Computed values

Within DFT (r2SCAN), Ni15TiSi4 (P4/mmm, no. 123) is found to have an interband ε2 (3 eV) of 13 and an interband ε2 (5 eV) of 8.3.
Rh2LaSrO6 (Imm2, no. 44) was studied in DFT (r2SCAN), where its states at the Fermi level equals 0.39 per eV per atom.
Within DFT (r2SCAN), In3Zn4MgLa2 (P-4m2, no. 115) is found to have a unscreened plasma energy of free electrons of 4.40 eV, a least unscreened plasma energy over polarisations of 3.55 eV, a lowest plasmon of 12.02 eV, a plasmonic quality −ε1/ε2 at 633 nm of 0.03, a sunlight absorbed by an opaque piece of 41 % and a daylight through a 10 nm film of 21 %.
Cu3Pd4Ti2 (C2/m, no. 12) was studied in DFT (r2SCAN), where its states at the Fermi level per eV per atom of its element (Ti 3d) equals 1.19, its states at the Fermi level per eV per atom of its element (Pd 4d) equals 0.19 and its states at the Fermi level per eV per atom of its element (Cu 3d) equals 0.11.